formula, system, method, remark, result
the reaction H2O* → OH* + H* on Al/Ru-terminated RuAl(110), -, harmonic transition-state theory on rev-vdW-DF2, this method missed its lab check on barriers, "log10 of the forward rate constant in s⁻¹ (200 °C) 8.2; log10 of the forward rate constant in s⁻¹ (300 °C) 8.8; log10 of the forward rate constant in s⁻¹ (400 °C) 9.3; log10 of the backward rate constant in s⁻¹ (300 °C, per site at unit coverages) 0.9; log10 of the reaction probability per collision from the gas (300 °C) -1.7"
C2H4* → CH2CH* + H* on θ-CuAl2(101) (Al/Cu-terminated), -, harmonic transition-state theory on rev-vdW-DF2, this method missed its lab check on barriers, "log10 of the forward rate constant in s⁻¹ (200 °C) 1.6; log10 of the forward rate constant in s⁻¹ (300 °C) 3.6; log10 of the forward rate constant in s⁻¹ (400 °C) 5.0; log10 of the backward rate constant in s⁻¹ (300 °C, per site at unit coverages) 2.5; log10 of the reaction probability per collision from the gas (300 °C) -8.6"
reaction NiCp(NO)* + O* → Ni(NO)* + cyclo[CH(O)CHCHCHCH]* on Ni(111), -, harmonic transition-state theory on r2SCAN+rVV10//rev-vdW-DF2, "the same calculation in rev-vdW-DF2 missed its lab check on barriers; the barrier may be too low, as DFT didn't follow the whole path; only an estimate, as no saddle converged", "log10 of the forward rate constant in s⁻¹ (200 °C, per site at unit coverages) -9.2; log10 of the forward rate constant in s⁻¹ (300 °C, per site at unit coverages) -5.3; log10 of the forward rate constant in s⁻¹ (400 °C, per site at unit coverages) -2.6"
reaction Hf(CH3O)(MeCp)2(CH3)* + H* → Hf(CH3O)(MeCp)2* + CH4* on Hf/N-terminated HfN(100), -, harmonic transition-state theory on RPBE//rev-vdW-DF2, "the barrier may be far too high, as the path may not begin at the reactant's lowest pose", "log10 of the forward rate constant in s⁻¹ (200 °C, per site at unit coverages) -16.3; log10 of the forward rate constant in s⁻¹ (300 °C, per site at unit coverages) -11.4; log10 of the forward rate constant in s⁻¹ (400 °C, per site at unit coverages) -8.0; log10 of the backward rate constant in s⁻¹ (300 °C, per site at unit coverages) -10.5"
reaction Ti(CH3CH(CH3)O)4* → Ti(CH3CH(CH3)O)3(CH3C(CH3)O)* + H* on Si/Ti-terminated Ti5Si3(0001), -, harmonic transition-state theory on optB88-vdW//rev-vdW-DF2, the same calculation in rev-vdW-DF2 missed its lab check on barriers; the program warned about an electronic state, "log10 of the forward rate constant in s⁻¹ (200 °C) 8.0; log10 of the forward rate constant in s⁻¹ (300 °C) 8.9; log10 of the forward rate constant in s⁻¹ (400 °C) 9.5; log10 of the backward rate constant in s⁻¹ (300 °C, per site at unit coverages) 4.6; log10 of the reaction probability per collision from the gas (300 °C) 0.0"
reaction Al(dmap)I* → AlI* + dmap* on Al-terminated NiAl(100), dmap: 1-dimethylamino-2-propoxide, harmonic transition-state theory on rev-vdW-DF2, "this method missed its lab check on barriers; the barrier may be far too high, as the path may not begin at the reactant's lowest pose; DFT didn't follow the whole path", "log10 of the forward rate constant in s⁻¹ (200 °C) 5.0; log10 of the forward rate constant in s⁻¹ (300 °C) 6.3; log10 of the forward rate constant in s⁻¹ (400 °C) 7.3; log10 of the backward rate constant in s⁻¹ (300 °C, per site at unit coverages) 4.8"
elementary step BH2OC(CF3)(CHC(CF3)(O))* → BH2* + hfac* over Rh(211), hfac: hexafluoroacetylacetonate, harmonic transition-state theory on r2SCAN+rVV10//rev-vdW-DF2, "the same calculation in rev-vdW-DF2 missed its lab check on barriers; a lower, chelated state may have been missed; the slab's lower magnetic state isn't used", log10 of the forward rate constant in s⁻¹ (200 °C) -1.4; log10 of the forward rate constant in s⁻¹ (300 °C) 1.1; log10 of the forward rate constant in s⁻¹ (400 °C) 2.9
reaction Ti(N(CH3)2)2Cl2* → Ti(CH3NCH2)(N(CH3)2)Cl2* + H* on Si-terminated C54-TiSi2(111) precovered with 5.1 I per nm², in-plane cell area 1.36 nm², harmonic transition-state theory on optB88-vdW//rev-vdW-DF2, "the same calculation in rev-vdW-DF2 missed its lab check on clean surfaces' barriers; may be too fast, as any rise to the separated fragments isn't counted", "log10 of the forward rate constant in s⁻¹ (200 °C) 0.1; log10 of the forward rate constant in s⁻¹ (300 °C) 2.1; log10 of the forward rate constant in s⁻¹ (400 °C) 3.6; log10 of the reaction probability per collision from the gas (300 °C, if the layer doesn't block it) -8.6"
surface step Al(C2H5)3(ads) → Al(C2H5)2(ads) + C2H5(ads) on Al/Ir-terminated IrAl(110) with a preadsorbed CH2CHCH2 coverage of 2.9 nm⁻², in-plane cell area 1.02 nm², harmonic transition-state theory on RPBE//rev-vdW-DF2, "an adsorbed state may be short-lived; it may split as it lands; the barrier may be too high, as the path starts above the reactants' lowest state; the layer rearranges into a higher form than its reference, and a lower one may exist; no saddle was found on the path; may be too fast, as any rise to the separated fragments isn't counted; the reactant is unbound in this method, so this means little", log10 of the forward rate constant in s⁻¹ (200 °C) -2.9; log10 of the forward rate constant in s⁻¹ (300 °C) -0.3; log10 of the forward rate constant in s⁻¹ (400 °C) 1.6
surface reaction CH3CH2OH_ads → CH2CH2OH_ads + H_ads on Mo(110) with 4.5 × 10¹⁴ cm⁻² of preadsorbed N(CH3)2, in-plane cell area 1.12 nm², harmonic transition-state theory on RPBE//rev-vdW-DF2, "the layer rearranges into a higher form than its reference, and a lower one may exist; the reactant is unbound in this method, so this means little", log10 of the forward rate constant in s⁻¹ (200 °C) 1.0; log10 of the forward rate constant in s⁻¹ (300 °C) 3.0; log10 of the forward rate constant in s⁻¹ (400 °C) 4.4
ligand-dissociation step Ru(cyclo[CCHCHCHCHCH])* ⟶ Ru* + cyclo[CCHCHCHCHCH]* at the Ru(0001) surface, -, harmonic transition-state theory on r2SCAN+rVV10//rev-vdW-DF2, "the same calculation in rev-vdW-DF2 missed its lab check on barriers; an adsorbate's ring lies on the surface, and has nearly left its metal", log10 of the forward rate constant in s⁻¹ (200 °C) 8.5; log10 of the forward rate constant in s⁻¹ (300 °C) 9.3; log10 of the forward rate constant in s⁻¹ (400 °C) 9.8
the reaction CO2* → CO* + O* on Sc/Si-terminated ScSi(010) (axes c < a < b), -, harmonic transition-state theory on r2SCAN+rVV10//rev-vdW-DF2, the same calculation in rev-vdW-DF2 missed its lab check on barriers; the saddle has no imaginary mode on a rigid slab, "log10 of the forward rate constant in s⁻¹ (200 °C) 3.7; log10 of the forward rate constant in s⁻¹ (300 °C) 5.4; log10 of the forward rate constant in s⁻¹ (400 °C) 6.5; log10 of the backward rate constant in s⁻¹ (300 °C, per site at unit coverages) 3.6; log10 of the reaction probability per collision from the gas (300 °C) 0.0"
reaction Ti(N(CH3)2)2Cl2* → Ti(CH3NCH2)(N(CH3)2)Cl2* + H* on Al-terminated Al3Ti(110) precovered with 8.6 Cl per nm², in-plane cell area 1.4 nm², harmonic transition-state theory on rev-vdW-DF2, "this method missed its lab check on clean surfaces' barriers; the surface itself rearranges; may include a further rebuilding of the surface; the layer is metastable; may be too fast, as any rise to the separated fragments isn't counted", "log10 of the forward rate constant in s⁻¹ (200 °C) -0.8; log10 of the forward rate constant in s⁻¹ (300 °C) 1.5; log10 of the forward rate constant in s⁻¹ (400 °C) 3.1; log10 of the reaction probability per collision from the gas (300 °C, if the layer doesn't block it) -11.4"
reaction Si2H6* → 2 SiH3* on Ir(111) precovered with 2.5 Me-amd per nm², "1.61 nm² cell, Me-amd: N,N'-dimethylacetamidinate", harmonic transition-state theory on optB88-vdW//rev-vdW-DF2, "the same calculation in rev-vdW-DF2 missed its lab check on clean surfaces' barriers; it may split as it lands; the path may rise further; only an estimate, as no saddle converged", log10 of the forward rate constant in s⁻¹ (200 °C) 4.2; log10 of the forward rate constant in s⁻¹ (300 °C) 5.4; log10 of the forward rate constant in s⁻¹ (400 °C) 6.2
"cleavage of hydrogen from surface-bound CHCHCH, with CHCHC and H both staying adsorbed, on Mo5Si3(110) terminated by silicon", -, harmonic transition-state theory on rev-vdW-DF2, "this method missed its lab check on barriers; the barrier may be too low, as DFT didn't follow the whole path; the barrier may be far too high, as the path may not begin at the reactant's lowest pose", "log10 of the forward rate constant in s⁻¹ (200 °C) 3.4; log10 of the forward rate constant in s⁻¹ (300 °C) 5.1; log10 of the forward rate constant in s⁻¹ (400 °C) 6.3; log10 of the backward rate constant in s⁻¹ (300 °C, per site at unit coverages) 5.5"
decomposition of CH2C* into CHC* and H* over Ni/Si-terminated NiSi(010) (lattice constants ordered b < a < c), -, harmonic transition-state theory on optB88-vdW//rev-vdW-DF2, the same calculation in rev-vdW-DF2 missed its lab check on barriers, "log10 of the forward rate constant in s⁻¹ (200 °C) -0.7; log10 of the forward rate constant in s⁻¹ (300 °C) 1.8; log10 of the forward rate constant in s⁻¹ (400 °C) 3.5; log10 of the backward rate constant in s⁻¹ (300 °C, per site at unit coverages) 6.8"
elementary step Si2H6* + Cl* → SiH3SiH2* + HCl* on TiSi(210) with Si termination (b < c < a setting), -, harmonic transition-state theory on r2SCAN+rVV10//rev-vdW-DF2, "the same calculation in rev-vdW-DF2 missed its lab check on barriers; an adsorbate has partly split; only an estimate, as no saddle converged", "log10 of the forward rate constant in s⁻¹ (200 °C, per site at unit coverages) 0.5; log10 of the forward rate constant in s⁻¹ (300 °C, per site at unit coverages) 2.6; log10 of the forward rate constant in s⁻¹ (400 °C, per site at unit coverages) 4.1"
AlH2(N(CH3)3)* → AlH(N(CH3)3)* + H* on Pt(111), -, harmonic transition-state theory on rev-vdW-DF2, "this method missed its lab check on barriers; a pose with a barely broken bond is lower; the path may rise further; only an estimate, as no saddle converged", "log10 of the forward rate constant in s⁻¹ (200 °C) 10.3; log10 of the forward rate constant in s⁻¹ (300 °C) 10.7; log10 of the forward rate constant in s⁻¹ (400 °C) 11.0; log10 of the backward rate constant in s⁻¹ (300 °C, per site at unit coverages) -17.7"
the reaction SiIOC(CH3)(CHC(CH3)(O))* → SiOC(CH3)(CHC(CH3)(O))* + I* on Co/Si-terminated CoSi2(110), -, harmonic transition-state theory on RPBE//rev-vdW-DF2, DFT didn't follow the whole path, "log10 of the forward rate constant in s⁻¹ (200 °C) 8.6; log10 of the forward rate constant in s⁻¹ (300 °C) 9.3; log10 of the forward rate constant in s⁻¹ (400 °C) 9.8; log10 of the backward rate constant in s⁻¹ (300 °C, per site at unit coverages) 6.5"
surface reaction (CH3)3CNH2_ads → CH3C(CH2)(CH3)NH2_ads + H_ads on single-crystal Co(0001), -, harmonic transition-state theory on optB88-vdW//rev-vdW-DF2, the same calculation in rev-vdW-DF2 missed its lab check on barriers, "log10 of the forward rate constant in s⁻¹ (200 °C) 3.8; log10 of the forward rate constant in s⁻¹ (300 °C) 5.3; log10 of the forward rate constant in s⁻¹ (400 °C) 6.4; log10 of the backward rate constant in s⁻¹ (300 °C, per site at unit coverages) 7.1; log10 of the reaction probability per collision from the gas (300 °C) -1.8"
dissociation step Nb(CH3)3Cl2(a) → Nb(CH3)2Cl2(a) + CH3(a) on the Si-terminated NbSi2(10-12) slab with extra Si preadsorbed at an areal density of 13.7 nm⁻², in-plane cell area 1.53 nm², harmonic transition-state theory on RPBE//rev-vdW-DF2, "an adsorbed state may be short-lived; a ligand has nearly left the adsorbed molecule; the layer has a lower arrangement that the search missed; the barrier may be too high, as the path starts above the reactants' lowest state; may be too fast, as any rise to the separated fragments isn't counted; the reactant is unbound in this method, so this means little", log10 of the forward rate constant in s⁻¹ (200 °C) -0.2; log10 of the forward rate constant in s⁻¹ (300 °C) 1.8; log10 of the forward rate constant in s⁻¹ (400 °C) 3.3
CH3OH(ads) → CH3(ads) + OH(ads) on Mo/Si-terminated t-MoSi2(110), -, harmonic transition-state theory on rev-vdW-DF2, this method missed its lab check on barriers, "log10 of the forward rate constant in s⁻¹ (200 °C) -1.9; log10 of the forward rate constant in s⁻¹ (300 °C) 0.8; log10 of the forward rate constant in s⁻¹ (400 °C) 2.8; log10 of the backward rate constant in s⁻¹ (300 °C, per site at unit coverages) -5.4; log10 of the reaction probability per collision from the gas (300 °C) -8.2"
reaction AlH(CH3)2* → Al(CH3)2* + H* on Al-terminated γ-TiAl(110) precovered with 7.3 Br per nm², in-plane cell area 1.37 nm², harmonic transition-state theory on rev-vdW-DF2, "this method missed its lab check on clean surfaces' barriers; the surface itself rearranges; the layer has a lower arrangement that the search missed; the barrier may be too high, as the path starts above the reactants' lowest state; the saddle has no imaginary mode on a rigid slab; may include a further rebuilding of the surface", log10 of the forward rate constant in s⁻¹ (200 °C) 2.8; log10 of the forward rate constant in s⁻¹ (300 °C) 4.5; log10 of the forward rate constant in s⁻¹ (400 °C) 5.6
"CNH* → CN* + H* step on a η2-CuAl(001) slab with Al/Cu termination, Miller indices referred to axes b < c < a", -, harmonic transition-state theory on rev-vdW-DF2, this method missed its lab check on barriers, "log10 of the forward rate constant in s⁻¹ (200 °C) 6.6; log10 of the forward rate constant in s⁻¹ (300 °C) 8.0; log10 of the forward rate constant in s⁻¹ (400 °C) 9.0; log10 of the backward rate constant in s⁻¹ (300 °C, per site at unit coverages) 1.0"
decomposition of NH3* to NH2* + H* over Al/Co-terminated CoAl(110) in the presence of preadsorbed atomic iodine (3.3 atoms/nm²), in-plane cell area 0.91 nm², harmonic transition-state theory on optB88-vdW//rev-vdW-DF2, the same calculation in rev-vdW-DF2 missed its lab check on clean surfaces' barriers, "log10 of the forward rate constant in s⁻¹ (200 °C) 4.3; log10 of the forward rate constant in s⁻¹ (300 °C) 5.7; log10 of the forward rate constant in s⁻¹ (400 °C) 6.8; log10 of the backward rate constant in s⁻¹ (300 °C, per site at unit coverages) 0.4"
reaction Sc(MeCp)3* → Sc(cyclo[C(CH2)CHCHCHCH])(MeCp)2* + H* on Al/Sc-terminated Al3Sc(111) precovered with 15.3 Al per nm², in-plane cell area 2.03 nm², harmonic transition-state theory on r2SCAN+rVV10//rev-vdW-DF2, "the same calculation in rev-vdW-DF2 missed its lab check on clean surfaces' barriers; the surface itself rearranges; may be too fast, as any rise to the separated fragments isn't counted", log10 of the forward rate constant in s⁻¹ (200 °C) 2.1; log10 of the forward rate constant in s⁻¹ (300 °C) 3.9; log10 of the forward rate constant in s⁻¹ (400 °C) 5.2; log10 of the reaction probability per collision from the gas (300 °C) -4.1
the reaction SiH3Cl* → SiH2Cl* + H* on Si-terminated MnP-type RhSi(011) (axes b < a < c) precovered with 15.2 F per nm², 1.58 nm² cell, harmonic transition-state theory on rev-vdW-DF2, "this method missed its lab check on clean surfaces' barriers; the surface itself rearranges; the layer rearranges into a lower form than its reference; an adsorbed state may be short-lived; the layer has a lower arrangement that the search missed; counts from the reactant's rearranged layer; the top may be too high, as its layer is in a higher form than the reactant's; may include a further rebuilding of the surface; the layer is metastable; a lower path, on which other bonds change too, may exist; only an estimate, as no saddle converged; may be too fast, as any rise to the separated fragments isn't counted; a reactant or product has no intact minimum", log10 of the forward rate constant in s⁻¹ (200 °C) -9.7; log10 of the forward rate constant in s⁻¹ (300 °C) -6.2; log10 of the forward rate constant in s⁻¹ (400 °C) -3.8
"cleavage of hydrogen from surface-bound CHOH, with HCO and H both staying adsorbed, on Ni2Al3(10-11) terminated by aluminum", -, harmonic transition-state theory on rev-vdW-DF2, this method missed its lab check on barriers, "log10 of the forward rate constant in s⁻¹ (200 °C) 7.5; log10 of the forward rate constant in s⁻¹ (300 °C) 8.5; log10 of the forward rate constant in s⁻¹ (400 °C) 9.1; log10 of the backward rate constant in s⁻¹ (300 °C, per site at unit coverages) -5.9"
the reaction CoCp2* → Co(Cp)* + (Cp)* on Co/Si-terminated CoSi(100), -, harmonic transition-state theory on rev-vdW-DF2, "this method missed its lab check on barriers; the path may rise further; only an estimate, as no saddle converged", "log10 of the forward rate constant in s⁻¹ (200 °C) 0.0; log10 of the forward rate constant in s⁻¹ (300 °C) 2.3; log10 of the forward rate constant in s⁻¹ (400 °C) 3.9; log10 of the backward rate constant in s⁻¹ (300 °C, per site at unit coverages) -13.8; log10 of the reaction probability per collision from the gas (300 °C) -4.2"
MoOBr(ad) → MoBr(ad) + O(ad) on β-Mo2N(001) (Mo/N-terminated), -, harmonic transition-state theory on rev-vdW-DF2, this method missed its lab check on barriers, "log10 of the forward rate constant in s⁻¹ (200 °C) -5.9; log10 of the forward rate constant in s⁻¹ (300 °C) -2.6; log10 of the forward rate constant in s⁻¹ (400 °C) -0.2; log10 of the backward rate constant in s⁻¹ (300 °C, per site at unit coverages) 7.9"
"dissociation of adsorbed SiCl3 into adsorbed SiCl2 and adsorbed Cl on Ni-terminated δ-Ni2Si(100), axes ordered b < a < c, at a SiCl precoverage of 5.7 nm⁻²", in-plane cell area 1.05 nm², harmonic transition-state theory on optB88-vdW//rev-vdW-DF2, "the same calculation in rev-vdW-DF2 missed its lab check on clean surfaces' barriers; the layer rearranges into a higher form than its reference, and a lower one may exist", "log10 of the forward rate constant in s⁻¹ (200 °C) 11.7; log10 of the forward rate constant in s⁻¹ (300 °C) 11.9; log10 of the forward rate constant in s⁻¹ (400 °C) 12.0; log10 of the backward rate constant in s⁻¹ (300 °C, per site at unit coverages) 5.9"